Computed values

Crystal; Symmetry; Case; experiment; Method; Calculated maximum gap around the Fermi energy [eV]; Calculated energy gap between occupied and unoccupied states [eV]
Ga5Al2As6Sb; No. 8; neutral Sb on the As site (site 6 of 6), periodic cell with 42 atoms; -; HSE12; 0.992; 0.992
Mg3Al2Si3O12; Ia-3d; neutral O vacancy, 80-atom cell; undoped Mg3Al2Si3O12 (pyrope, Ia-3d): band gap = 8.7 eV (300 K, normal-incidence specular reflectance); HLE17; 4.165; 4.165